Simulation summary

O$_{3}$PbZr (space group P4mm, tetragonal), +2.4% biaxial strain in the (100) plane | rVV10 (remark: doubtful) | hole effective mass m$_{h}$* harmonically averaged over directions: 0.604 mₑ
InS, 2D sheet, +1.6% uniaxial strain in its plane, at right angles to a shortest lattice vector | DFT-LDA (remark: doubtful) | hole effective mass m$_{h}$* harmonically averaged over directions: 3.765 mₑ
RbLiS (space group P4/nmm) | GGA-PBEsol | hole effective mass m$_{h}$* harmonically averaged over directions: 1.047 mₑ
Mg3ZnCd2S3Se3 (space group Cm), +3% uniaxial strain along [010] | GGA-PBE | hole effective mass m$_{h}$* harmonically averaged over directions: 0.414 mₑ | elastic strain energy: 3.429 meV atom⁻¹ | uniaxial stress (+ tensile, − compressive): 1.493 GPa
Pb2ZrTiO6 (space group Pmm2), +4.5% biaxial strain in the (001) plane | r²SCAN (remark: doubtful: the cells may differ in a second way, such as a distortion that only some of them made, so their differences needn't come from the stated change) | hole effective mass m$_{h}$* harmonically averaged over directions: 0.566 mₑ
O$_{8}$Si$_{3}$Sn (space group C2, monoclinic), on the lattice of GeSi3O8 | GGA-PBE | hole effective mass m$_{h}$* harmonically averaged over directions: 3.266 mₑ
LiNbO3-type MnO$_{3}$Ti, +3% biaxial strain in the (0001) plane | r²SCAN (remark: doubtful) | hole effective mass m$_{h}$* harmonically averaged over directions: 4.945 mₑ
Tl3AsSe3 (space group R3m), +1% biaxial strain in the (10-10) plane | GGA-PBE (remark: doubtful) | hole effective mass m$_{h}$* harmonically averaged over directions: 0.519 mₑ
BaCaF4 (space group R-3m), +0.75% biaxial strain in the (11-20) plane | PBE+D3 (remark: doubtful) | hole effective mass m$_{h}$* harmonically averaged over directions: 3.572 mₑ
Na3VAs2Cl2 (space group Fmm2) | r²SCAN | hole effective mass m$_{h}$* harmonically averaged over directions: 1.034 mₑ
Si$_{2}$Sn (space group Imm2, orthorhombic), +1.12% shear strain between [010] and [001] | GGA-PBE (remark: doubtful: the gap is so narrow that the bands may be inverted) | hole effective mass m$_{h}$* harmonically averaged over directions: 0.123 mₑ
15R-SiC (space group R3m) | GGA-PBEsol | hole effective mass m$_{h}$* harmonically averaged over directions: 0.619 mₑ [experiment: SiC (4H, P63mc): hole mass = 1 m_e (density-of-states)]
HfO$_{8}$TiZr$_{2}$ (space group I$\bar{4}$2m, tetragonal), +3% uniaxial strain along [100], other dimensions held | mBJ | hole effective mass m$_{h}$* harmonically averaged over directions: 2.071 mₑ
GeSi3O8 (space group P2/m) | GGA-PBE | hole effective mass m$_{h}$* harmonically averaged over directions: 1.293 mₑ
F$_{6}$LuSc (space group P$\bar{3}$m1, trigonal) | WC | hole effective mass m$_{h}$* harmonically averaged over directions: 2.687 mₑ
GeSi$_{5}$ (space group P2/m, monoclinic), at 1 GPa | GFN1-xTB (tight binding) | hole effective mass m$_{h}$* harmonically averaged over directions: 0.277 mₑ